According to r²SCAN, a tetragonal Ba3SiO4(001) slab (I4/mcm) has a surface energy γ of 0.27 J/m^2. At the r²SCAN level, an orthorhombic Sr5W3O14(011) slab (Aea2) shows a surface energy γ of 1.02 J/m^2.